Task: estimate the DFT-HSE06 result for Ca on the Ge site in rutile GeO₂ in P4₂/mnm (with the pure elements as reservoirs) (remark: not checked against measurements).
Answer: defect formation energy E^f for a mid-gap Fermi level 1.74 eV, equilibrium charge state for a mid-gap Fermi level -2 e, formation energy in the 0 charge state with the Fermi level at the valence band maximum 4.15 eV, formation energy in the -1 charge state with the Fermi level at the valence band maximum 4.67 eV and formation energy in the -2 charge state with the Fermi level at the valence band maximum 5.51 eV

Task: estimate the r²SCAN+rVV10 result for the band of the Ru-O stretch of O bonded to four Ru (one mode per cell) at the reacting site after the step RuCp2 → Ru(C5H5)* + C5H5* on Ru(0001) surface with a (2×2) overlayer of O in hcp hollows at 0.25 ML coverage (1.0 nm² cell) (remark: the product may have lower forms).
Answer: average bond length for the stretching mode 2.045 Å and longitudinal interatomic force constant (Cartesian IFC) of the bond 7.7 eV/Å²

Task: estimate the DFT-PBEsol result for a cluster of 3 Sb atoms on adsorbate-free Ge(100) in the p(2×2) buckled-dimer reconstruction (lowest form found, unreacted with the surface) (remark: the same calculation in r2SCAN+rVV10 missed its lab check; may include a change of the surface itself; the intact adatom is only metastable).
Answer: per-atom dissociation energy of the supported cluster into isolated adatoms 0.39 eV and ΔE for detaching one adatom to infinite separation on the surface -0.05 eV

Task: estimate the rev-vdW-DF2 result for Al(Me-amd)I2* on Al-terminated Ni₂Al₃(101̄1) (Me-amd: N,N'-dimethylacetamidinate) (remark: an adsorbate has partly split; some starts fell apart, so it may be short-lived).
Answer: zero-point energy change on adsorption (ΔZPE) 0 eV, net Bader charge of the adsorbate -2.67 e, ΔWF on adsorption, 1.21 nm² per adsorbate -0.10 eV and highest unscaled harmonic adsorbate frequency ω_max 3013 cm⁻¹

Task: estimate the r²SCAN+rVV10 result for a gain peak (mostly the antisymmetric C-H stretch of CH3 bonded to N; the highest in wavenumber of 4 such) in the infrared difference spectrum (after less before, reacting groups only, field normal to the surface, 20 cm-1 line width) of the step Hf(NMe2)4 → Hf(NMe2)3* + NMe2* on bare AlN(101̄0) (0.9 nm² cell) (remark: not checked against measurements; the product may have lower forms).
Answer: integrated absorption intensity A gained per cell, as for one IR line of equal height 7.4 km/mol

Q: What does DFT-r2SCAN give for an extra B atom in amorphous Ti42Si8N50 (in one cell, at the most stable site, with nearby atoms N 1.50, N 1.50, Si 2.10, Ti 2.40, Ti 2.81, Ti 2.96, Ti 2.97 Å away) (remark: a learned potential made the glass)?
A: The Bader charge on B is 1.04 e, the approximate partial molar volume of boron (per atom) is -0.4 Å^3 and the max. displacement u_max of the host atoms (reached by Ti) is 1.29 Å.

Task: estimate the DD-r²SCAN result for an interstitial Pt atom in Si (net spin 1 μB at charge +1 and 0 μB at charge 0) (remark: from an extrapolated curve; such barriers missed their lab check, and real ones can be far lower).
Answer: classical hole capture barrier at charge 0 from the configuration coordinate diagram 0.01 eV and E_b (Marcus), hole capture, q = 0 0.01 eV

Q: What does RPBE//rev-vdW-DF2 give for the reaction Co(tmeda)Cl2* → Co(CH3N(CH3)CH2CHN(CH3)CH3)Cl2* + H* on Si-terminated CoSi2(111) precovered with 8.1 Cl per nm² (1.49 nm² cell, tmeda: tetramethylethylenediamine) (remark: the surface itself rearranges; the barrier may be far too high, as the path may not begin at the reactant's lowest pose)?
A: The transition-state energy relative to the adsorbed reactant is 3.33 eV.

Task: estimate the CCSD(T)//ωB97X-D3(BJ) result for the exchange reaction GeCl₄(g) + SiF₄(g) → GeCl₃F(g) + SiClF₃(g) (remark: not checked against measurements; its basis overbinds saddles with such heavy atoms, so the barrier is probably too low).
Answer: H(TS) − H(separated reactants) at 298 K on the singlet (S = 0) surface 185.6 kJ mol⁻¹

Q: What does r²SCAN+rVV10 give for the reaction Si-C + HBr → Si-Br + H-C of one molecule with one Si-C bond in amorphous silicon oxycarbide with 9% C and no H (modelled as Si42C10O64) (at one 1.85 Å bond picked as typical, with the attacked Si bonded to 3 O and 1 C, and the leaving C to 4 Si at angles of 106°, 114° and 122° to the bond, at the transition state) (remark: the glass is a bond-switching model; the highest of 3 saddles; a higher saddle may lie on the way; the search may have missed a lower form)?
A: The d(Si–C) between the attacked and leaving atoms is 1.99 Å, the distance from the molecule-derived Br to the attacked Si site is 3.18 Å, the distance of the transferred hydrogen atom from the molecule's bromine atom is 4.48 Å and the separation between the departing carbon and the hydrogen being transferred is 1.11 Å.

Q: What does LAK with a full core hole on r²SCAN geometries give for an O atom (neighbours Zn at 1.94 Å (which has 4 O), In at 2.04 Å (5 O), In at 2.05 Å (5 O); 3.08 Å from the defect) at an O vacancy (charge 0; the missing O was bonded to 2 In and 1 Zn; nearest metals Zn at 1.7 Å, In at 1.9 Å, In at 2.1 Å, In at 3.3 Å and Zn at 3.5 Å) in amorphous In-Ga-Zn oxide (In:Ga:Zn = 2:1:3) (1 eV broadening, energy scale calibrated to ZnO's measured peak) (remark: such values missed their lab check; a learned potential made the glass; it may ionize in a larger cell)?
A: The E_onset (O K-edge, σ = 0.25 Mb) is 531.22 eV, the centroid energy of the O K-edge absorption spectrum between 528 and 548 eV is 538.53 eV, the oxygen K-edge absorption peak energy (1st of 2 peaks) is 533.1 eV and the E_peak (O K-edge XAS, 2nd of 2 peaks) is 538.9 eV.

Q: What does ωB97X-D3(BJ) give for the exchange reaction WO₂Cl₂(g) + SiF₄(g) → WO₂ClF(g) + SiClF₃(g)?
A: The d(W–F) of the new bond in the first product is 1.85 Å, the W–F Mayer bond order in the first product (new bond) is 0.96, the Hirshfeld partial charge on the W atom of the first product is 0.89 e, the length of the newly formed Si–Cl bond in the second product is 2.00 Å, the MBO of the newly formed Si–Cl bond in product 2 is 1.28 and the Hirshfeld charge on Si in the second product is 0.59 e.

Task: estimate the r²SCAN+rVV10 result for an Al atom (bonded to 3 C, and to O of the surface) of intact adsorbed AlEt3 on clean (1̄11)-oriented monoclinic ZrO₂ surface (coverage 0.75 per nm²).
Answer: smallest bond length d(Al–C) 1.98 Å, Al-C bond length (max) 2.10 Å, bond length between adsorbate Al and surface O 1.79 Å and height relative to the topmost heavy atom of the surface before adsorption 1.7 Å

Task: estimate the DFT-HSE06 result for an interstitial Fe atom in c-BN (charge -1, 1 unpaired electron) (remark: from a small supercell, whose images affect the defect strongly).
Answer: Fe–N distance (2nd to 3rd nearest N atoms) 1.85 Å, Fe–N stretching force constant for the 2nd to 3rd nearest N atoms 19.5 eV/Å², distance between Fe and its 4th closest N neighbour 1.92 Å and spring constant along the line from iron to the 4th closest nitrogen atom 15.4 eV/Å²

Q: What does HSE06 on r²SCAN geometries give for a Zn atom (bonded to 4 O; 3.26 Å from the defect) at an O vacancy (charge 0; the missing O was bonded to 2 In and 2 Zn; nearest metals Zn at 2.1 Å, Zn at 2.2 Å, In at 2.3 Å, In at 2.6 Å and Zn at 3.3 Å) in a-In-Zn-O (cation ratio In:Zn = 1:2) (remark: such values missed their lab check; a learned potential made the glass)?
A: The C_Q(⁶⁷Zn) is 29.2 MHz.

Q: What does DFT (LDA) give for wurtzite AlN with Ga on 12.5% of the cation sites and La on 12.5% of the cation sites (stress-free, one quasi-random Al36Ga6La6N48 cell, uniform polarization reversal through the layered hexagonal structure) (remark: the same calculation in r2SCAN+rVV10 missed its lab check; real films switch at far lower fields)?
A: The ideal coercive field from the steepest point of the switching energy profile, forward is 28.9 MV/cm and the intrinsic coercive field from the maximum slope of the switching path, backward is 29.0 MV/cm.

Task: estimate the HSE06 ΔSCF on r²SCAN geometries result for an O atom (neighbours Ga at 1.85 Å (which has 4 O), Ga at 1.91 Å (3 O), Zn at 1.94 Å (4 O); 3.21 Å from the defect) at an O vacancy (charge 0; the missing O was bonded to 3 Ga; nearest metals Ga at 1.4 Å, Ga at 1.7 Å, Ga at 2.4 Å, Zn at 3.4 Å and Zn at 3.7 Å) in a-Ga-Zn-O (cation ratio Ga:Zn = 1:2) (remark: not checked against measurements; a learned potential made the glass; includes a lasting rearrangement of the glass).
Answer: ΔE_B(O 1s) with respect to the pristine-film O average 0.04 eV

Task: estimate the r²SCAN+rVV10 result for a gain peak (mostly the antisymmetric C-H stretch of CH3 bonded to C) in the infrared difference spectrum (after less before, reacting groups only, field normal to the surface, 20 cm-1 line width) of the step O-H* + Hf(NEt2)4 → O-Hf(NEt2)3* + HNEt2 on α-cristobalite SiO₂(101) with a single-silanol density of 4.9 nm⁻² (1.6 nm² cell) (remark: such values missed their lab check in r2SCAN+rVV10; the product may have lower forms).
Answer: harmonic wavenumber 3087 cm⁻¹

Q: What does PBEsol on HSE06 geometries give for Fe on the Ga site next to Hf on the Ga site in beta-Ga₂O₃ (charge +1, spin 5/2, on the Ga site with 6 O at a mean 2.00 Å and the Ga site with 6 O at a mean 2.00 Å, about C1 symmetry)?
A: The N↑ − N↓ summed over all Fe atoms is 4.05 electrons, the N↑ − N↓ summed over all Ga atoms is 0.06 electrons, the N↑ − N↓ summed over all Hf atoms is 0.01 electrons and the N↑ − N↓ summed over all O atoms is 0.89 electrons.

Q: What does RPBE on r²SCAN geometries give for the recoil ejection of HfS from the surface of reconstructed bare monoclinic HfO₂(001) with O then replaced by S at 0.9 per nm² (kick along the outward normal to the group HfS as a whole with ligands that it shared with its neighbours, which has 5 Hf-O and 2 S-Hf bonds to the surface and whose Hf lies 0.88 Å below the highest atom, 1.06 nm² cell at 0 K) (remark: not checked against measurements)?
A: The neutral HfS removal energy at frozen geometry is 20.48 eV.

Task: estimate the r²SCAN-D4//ωB97X-D3(BJ) result for the gas-phase proton-transfer reaction Ta(NH₂)₃I₂ + NH₃ → Ta(NH₂)₄I + HI (remark: the same calculation in ωB97M-V missed its lab check on activation energies; the saddle lies below the separated products).
Answer: H(TS) − H(separated reactants) at 298 K on the singlet (S = 0) surface 16.4 kJ mol⁻¹

Task: estimate the r²SCAN+rVV10 with HSE06 band edges result for N on the As site in Al₄Sb₃As in P4̄3m (an ordered alloy, with the pure elements as reservoirs) (remark: not checked against measurements).
Answer: defect formation energy E^f for a mid-gap Fermi level 0.77 eV and equilibrium charge state for a mid-gap Fermi level 0.00 e

Q: What does PBEsol ΔSCF on r²SCAN+rVV10 geometries give for a C atom (in C6H18HfN3; bonded to 3 H and N; one of 6 alike) of the adsorbed product of the step O-H* + Hf(NMe2)4 → O-Hf(NMe2)3* + HNMe2 on hydroxylated wurtzite ZnO(101̄0) bearing terminal OH, bridging OH and H₂O at 3.0, 3.0 and 3.0 per nm² respectively (coverage 0.75 per nm²) (remark: not checked against measurements; the product may have lower forms)?
A: The C 1s binding-energy shift relative to gas-phase Hf(NMe2)4 (C bonded to 3 H and N), averaged over 8 atoms of this kind is -1.05 eV.

Q: What does HSE06 on r²SCAN geometries give for an O atom (bonded to 3 In and 1 Zn at 2.13 to 2.23 Å) in amorphous In-Ga-Zn oxide (In:Ga:Zn = 4:1:1) (defect-free, quenched sample 5) (remark: such values missed their lab check; a learned potential made the glass)?
A: The oxygen-17 quadrupolar coupling C_Q is -2.47 MHz.